compound & space group & method & remark & ΔEf [eV per atom] \\
\hline
Si3Se4 & Pbam & optB88-vdW & doubtful: it includes the strain energy of another functional's geometry & -0.05 \\
LaGa2Cu3O6 & C2/m, no. 12 & vdW-DF-cx & - & -1.65 \\